Simulation summary

We ran B2GP-PLYP-D3(BJ)//ωB97X-D3(BJ) on the gas-phase electron-impact dissociative ionization e + HOCH2CH2OH → HOCHCH2OH⁺ + H + 2e (parent molecule: ethylene glycol) (remark: this method's mean absolute error is over its lab check's limit) and found that its thermochemical threshold energy at 0 K is 10.53 eV.
When the gas-phase ion-pair formation e⁻ + MePO3H2 → PO(OH)2⁻ + CH3⁺ + e⁻ (parent molecule: methylphosphonic acid) is calculated with B2GP-PLYP-D3(BJ)//ωB97X-D3(BJ) (remark: not checked against measurements), the thermochemical threshold energy at 0 K is 11.33 eV.
When the gas-phase dissociative electron attachment e⁻ + RuCl2(CO) → RuCl(CO) + Cl⁻ is calculated with PBE0-D3(BJ)//ωB97X-D3(BJ) (remark: not checked against measurements; a ground state's spin is unsure), the thermochemical threshold energy at 0 K is -0.09 eV.
We ran r2SCAN-D4//ωB97X-D3(BJ) on the gas-phase dissociative ionization e⁻ + MgH(OEt) → Mg(OEt) + H⁺ + 2 e⁻ (remark: not checked against measurements) and found that its thermochemical threshold energy at 0 K is 16.43 eV.
We ran PBE0-D3(BJ)//ωB97X-D3(BJ) on the gas-phase dissociative electron attachment e⁻ + IrCp(PH3) → IrCp⁻ + PH3 (remark: not checked against measurements) and found that its thermochemical threshold energy at 0 K is 1.36 eV.
We ran ωB97M-V//ωB97X-D3(BJ) on the gas-phase dissociative electron attachment e⁻ + Ta(NEt2)3 → Ta(NEt2)2⁻ + NEt2 (remark: not checked against measurements; a ground state's spin is unsure) and found that its thermochemical threshold energy at 0 K is 3.53 eV.
When the gas-phase ion-pair formation e⁻ + Ta(NtBu)(NEt2)2 → Ta(NEt2)2⁺ (rearranged) + NtBu⁻ + e⁻ is calculated with ωB97M-V//ωB97X-D3(BJ) (remark: not checked against measurements; a ground state's spin is unsure; spin-contaminated), the thermochemical threshold energy at 0 K is 11.09 eV.
When the gas-phase dissociative ionization e⁻ + nOctSH → CH3CH2CH2CH2CH2CH2CH2CH2S + H⁺ + 2 e⁻ (parent molecule: 1-octanethiol) is calculated with r2SCAN-D4//ωB97X-D3(BJ) (remark: not checked against measurements), the thermochemical threshold energy at 0 K is 17.15 eV.
We ran PBE0-D3(BJ)//ωB97X-D3(BJ) on the gas-phase dissociative ionization e⁻ + SiHBr2I → SiHBrI + Br⁺ + 2 e⁻ (remark: not checked against measurements) and found that its thermochemical threshold energy at 0 K is 15.49 eV.
When the gas-phase dissociative electron attachment e⁻ + AlF3(NHMe2) → AlF2(NHMe2) + F⁻ is calculated with ωB97M-V//ωB97X-D3(BJ) (remark: not checked against measurements), the thermochemical threshold energy at 0 K is 3.93 eV.
When the gas-phase dissociative ionization e⁻ + CF2=CFCH=CH2 → CH2CHCFCF + F⁺ + 2 e⁻ (parent molecule: 1,1,2-trifluoro-1,3-butadiene) is calculated with PBE0-D3(BJ)//ωB97X-D3(BJ), the thermochemical threshold energy at 0 K is 22.84 eV.
When the gas-phase dissociative ionization e⁻ + nPrNH2 → NH2CH2CH2 + CH3⁺ + 2 e⁻ (parent molecule: propylamine) is calculated with B2GP-PLYP-D3(BJ)//ωB97X-D3(BJ) (remark: this method's mean absolute error is over its lab check's limit), the thermochemical threshold energy at 0 K is 13.45 eV.
When the gas-phase dissociative ionization e⁻ + YCl2I → YClI + Cl⁺ + 2 e⁻ is calculated with r2SCAN-D4//ωB97X-D3(BJ) (remark: not checked against measurements), the thermochemical threshold energy at 0 K is 18.38 eV.
When the gas-phase dissociative electron attachment e⁻ + MgBr(NH2) → Mg(NH2)⁻ + Br is calculated with B2GP-PLYP-D3(BJ)//ωB97X-D3(BJ) (remark: not checked against measurements), the thermochemical threshold energy at 0 K is 3.23 eV.
We ran CCSD(T)//ωB97X-D3(BJ) on the gas-phase dissociative ionization e⁻ + InCl2(SMe) → InCl2⁺ + SMe + 2 e⁻ (remark: not checked against measurements) and found that its thermochemical threshold energy at 0 K is 10.95 eV.
We ran r2SCAN-D4//ωB97X-D3(BJ) on the gas-phase dissociative electron attachment e⁻ + AlMe3(thf) → AlMe3⁻ + THF (thf: tetrahydrofuran) (remark: not checked against measurements) and found that its thermochemical threshold energy at 0 K is 0.92 eV.